Q: What does HSE06 on r2SCAN geometries give for an O atom (bonded to 3 Ga; 3.36 Å from the defect) at interstitial H (charge +1; as a hydroxyl; nearest metals Ga at 2.3 Å, Ga at 2.6 Å, Ga at 2.8 Å, Ga at 2.8 Å and Ga at 2.8 Å) in a-InGaO (In:Ga = 1:5) (remark: such values missed their lab check; a learned potential made the glass; the sign means little, as η is near 1)?
A: The ¹⁷O C_Q is -3.58 MHz.

Q: What does r2SCAN give for an O atom (bonded to 3 Ga; 2.59 Å from the defect) at an O vacancy holding two H (charge 0; as two H on metals; the missing O was bonded to 2 Ga and 1 Zn; nearest metals Ga at 1.7 Å, Ga at 1.9 Å, Zn at 2.0 Å, Ga at 3.0 Å and Ga at 3.2 Å) in a-GaZnO (Ga:Zn = 5:1) (remark: such values missed their lab check; a learned potential made the glass)?
A: The ¹⁷O C_Q is 6.29 MHz and the η (EFG) is 0.28.

Task: estimate the r2SCAN result for an O atom (bonded to 1 Ga and 3 Zn; 2.66 Å from the defect) at an O vacancy holding two H (charge 0; as two H on metals; the missing O was bonded to 4 Zn; nearest metals Zn at 2.0 Å, Zn at 2.1 Å, Zn at 2.4 Å, Zn at 2.8 Å and Zn at 2.9 Å) in a-GaZnO (Ga:Zn = 1:5) (remark: such values missed their lab check; a learned potential made the glass; includes a lasting rearrangement of the glass).
Answer: ¹⁷O C_Q 2.79 MHz and η (EFG) 0.77

Task: estimate the LAK on r2SCAN geometries result for an O atom (bonded to 3 In and 1 Zn; 2.84 Å from the defect) at two interstitial H from a split H2 (charge 0; as one H on metal and a hydroxyl; the metals nearest to either H are Zn at 1.6 Å, Zn at 1.7 Å, In at 2.6 Å, Zn at 2.6 Å and In at 2.6 Å) in a-InZnO (In:Zn = 2:1) (remark: such values missed their lab check; a learned potential made the glass).
Answer: ¹⁷O C_Q -3.16 MHz

Q: What does LAK on r2SCAN geometries give for an O atom (bonded to 1 Ga and 2 Zn at 1.84 to 1.96 Å) in amorphous Ga-Zn oxide (Ga:Zn = 2:1) (defect-free, quenched sample 5) (remark: such values missed their lab check; a learned potential made the glass)?
A: The ¹⁷O C_Q is 3.51 MHz.

Q: What does r2SCAN give for an O atom (bonded to 2 In and 1 Ga; 2.93 Å from the defect) at an O vacancy (charge +2; the missing O was bonded to 1 In and 2 Ga; nearest metals Ga at 1.9 Å, Ga at 2.3 Å, In at 2.5 Å, In at 3.0 Å and Ga at 3.2 Å) in amorphous In-Ga-Zn oxide (In:Ga:Zn = 2:3:1) (remark: such values missed their lab check; a learned potential made the glass)?
A: The ¹⁷O C_Q is 6.12 MHz and the η (EFG) is 0.52.

Task: estimate the r2SCAN result for an O atom (bonded to 2 In and 2 Ga; 3.04 Å from the defect) at interstitial H (charge -1; as a hydroxyl; nearest metals Ga at 2.4 Å, In at 2.5 Å, In at 2.6 Å, In at 2.6 Å and In at 2.9 Å) in a-InGaO (In:Ga = 2:1) (remark: such values missed their lab check; a learned potential made the glass; it may ionize in a larger cell; metals trap two of the electrons, and in HSE06 such forms are almost never as stable as charge +1).
Answer: ¹⁷O C_Q 3.62 MHz and η (EFG) 0.17

Task: estimate the HSE06 on r2SCAN geometries result for an O atom (bonded to 3 In and 1 Ga; 3.88 Å from the defect) at interstitial H (charge +1; as a hydroxyl; nearest metals Zn at 2.3 Å, In at 2.4 Å, In at 2.6 Å, In at 2.7 Å and In at 3.5 Å) in amorphous In-Ga-Zn oxide (In:Ga:Zn = 3:2:1) (remark: such values missed their lab check; a learned potential made the glass).
Answer: ¹⁷O C_Q 3.47 MHz

Q: What does LAK on r2SCAN geometries give for an O atom (bonded to 3 In; 2.63 Å from the defect) at an O vacancy with one H 2.7 Å away (charge -1; as H on metal; the missing O was bonded to 2 In and 1 Zn; the metals nearest to the vacant site are Zn at 1.7 Å, In at 1.7 Å, In at 2.3 Å, Zn at 3.2 Å and In at 3.3 Å) in InGaZnO₄ (amorphous, low density, 5.53 g/cm³) (remark: such values missed their lab check; a learned potential made the glass; metals trap two of the electrons, and in HSE06 such forms are almost never as stable as charge +1; the sign means little, as η is near 1)?
A: The ¹⁷O C_Q is 3.19 MHz.

Q: What does r2SCAN give for an O atom (bonded to 3 Zn; to 1 Ga and 2 Zn without the defect; 2.56 Å from the defect) at an O vacancy (charge +2; the missing O was bonded to 1 Ga and 3 Zn; nearest metals Zn at 2.5 Å, Zn at 2.7 Å, Zn at 2.8 Å, Zn at 2.9 Å and Ga at 3.0 Å) in a-GaZnO (Ga:Zn = 1:2) (remark: such values missed their lab check; a learned potential made the glass; includes a lasting rearrangement of the glass)?
A: The ¹⁷O C_Q is 4.78 MHz and the η (EFG) is 0.18.